Computed values

| formula | space group | case | functional | remark | result |
|---|---|---|---|---|---|
| KHI2 | I4/mcm, No. 140 | ε_biax = +3% in the (001) plane, all other strains zero | vdW-DF3-opt1 | - | mean in-plane stress (negative in compression) 1.059 GPa |
| InGaS2 | P21/m, No. 11 | - | DFT (LDA) | - | volume 25.3 A^3/atom |
| Ag8Al | I4/mmm, No. 139 | (110)-plane biaxial strain: +1.5% | DFT (r2SCAN) | - | frequency of the lowest Γ-point optical mode (negative values denote imaginary frequencies) 73.30 cm-1 |
| RbLi2BiBr3Cl3 | P1, No. 1 | (100)-plane biaxial strain: -0.5% | DFT (r2SCAN) | - | frequency of the lowest Γ-point optical mode (negative values denote imaginary frequencies) 38.24 cm-1; mean high-frequency relative permittivity 2.939; directionally averaged long-wavelength refractive index 1.714 |
| CsRbAgSb | Ama2, No. 40 | (001)-plane biaxial strain: -1.5% | DFT (r2SCAN) | - | maximum distance from Ag to its first-shell neighbors 2.688 angstrom; ε_zz (z normal to the (001) plane) 0.826 % |
| NiAuBi3 | P21/m, No. 11 | - | DFT (r2SCAN) | without LO-TO splitting | highest-frequency Γ mode without LO–TO splitting 204 cm-1 |
| NbTi3CN3 | P3m1, No. 156 | - | PET-OMat-S (machine-learned potential) | - | volume 10.4 A^3/atom |
| GeSi7 | Pmm2, No. 25 | uniaxial strain ∥ [001]: +1% | DFT-PBEsol | - | computed minimum vertical band gap 0.590 eV |
| K2AgAuTe2 | P-6m2 | - | DFT (r2SCAN) | - | D(E) averaged from about 0.2 eV below to about 0.2 eV above E_F 0.028 states/eV per atom |
| SrPdSb | P-6m2, No. 187 | ε = +3% along [1-100], all other strain components zero | DFT-PBEsol | - | D(E) averaged from about 0.2 eV below to about 0.2 eV above E_F 0.522 states/eV per atom; ⟨v_F⟩ 5.714 10⁵ m/s; uniaxial stress σ (positive in tension) 3.722 GPa |
| CsRbMg2Bi2 | P4mm, No. 99 | - | MACE-MPA-0 (machine-learned potential) | - | single-crystal elastic constant C44 7.49 GPa; polycrystalline Poisson's ratio ν (Hill average) 0.244; aggregate compressional wave velocity V_P 2.517 km/s; polycrystalline transverse sound velocity 1.465 km/s; θ_D^el 143.3 K |
| Ba2IrCu | R3m | - | r²SCAN+SOC | - | D(E) averaged from about 0.2 eV below to about 0.2 eV above E_F 0.547 states/eV per atom |